First-principles data

Formula; Symmetry; Method; Remark; net magnetization [μB per atom]
tetragonal K2O6TiW; P4mm, tetragonal; HSE06; -; 0.0
rhombohedral Br3GeLi; R3c, rhombohedral; r²SCAN+rVV10; -; 0.0
LaPaO4; I41/amd; r²SCAN+rVV10; -; 0.0
rhombohedral Ba4O12ReScW; R3m, rhombohedral; r²SCAN; -; 0.0
K2WTcO6; P4/mmm; HSE06; -; 0.0
Co2Pt; C2/c; r²SCAN; -; 1.4
monoclinic C2H2NI; Cm, monoclinic; r²SCAN+D4; -; 0.0
trigonal CoNiTe2; P-3m1, trigonal; PBE; -; 0.0
tetragonal Cl4STl6; P4/mnc, tetragonal; r²SCAN+rVV10; -; 0.0
monoclinic Na2Ni3O6; C2/m, monoclinic; r²SCAN; the magnetic order is undecided; 0.2
Rb2CuTi2F12; P-1; r²SCAN+U; -; 0.0
monoclinic F3LiOTi; P21, monoclinic; r²SCAN; -; 0.0
hexagonal osmium diboride; -; r²SCAN; -; 0.0
orthorhombic Cr3F2O6Re; Cmmm, orthorhombic; r²SCAN; -; 0.0
tetragonal Ga2MgSm2; P4/mbm, tetragonal; PBE; 4f moments left out; 0.0
monoclinic KOTl; C2/m, monoclinic; PBE; -; 0.0